orthorhombic PdPtB (palladium platinum boride) (Fdd2, no. 43) by r2SCAN -> permittivity at 633 nm (ε1) -1.9, permittivity at 633 nm (ε2) 18
orthorhombic intermetallic WNi2Rh (Pmmn, no. 59) by r2SCAN -> permittivity at 633 nm (ε1) 9.0, permittivity at 633 nm (ε2) 46
orthorhombic intermetallic NiAuSn (Pnma, no. 62) by r2SCAN -> permittivity at 633 nm (ε1) -3.5, permittivity at 633 nm (ε2) 18
orthorhombic Hf2ZrZnN (hafnium zirconium zinc nitride) (Cmcm, no. 63) by r2SCAN -> permittivity at 633 nm (ε1) 3.6, permittivity at 633 nm (ε2) 20